Formula, System, Method, Remark, net Ru atom uptake per ALD cycle at 400 °C [atoms/nm²]
thermal atomic layer deposition of ruthenium on Ru(0001) from ruthenium acetylacetonate (Ru(acac)3) and HCOOH, "doses: 10 Pa for 2 s then 100 Pa for 10 s, with 5 s purges, acac: acetylacetonate", a mean-field microkinetic model on optB88-vdW//rev-vdW-DF2 (worse than guessing on published processes), "this model missed its lab check; the model has no sink for the precursor's carbon, so any that stays limits growth; self-limited growth", 0.80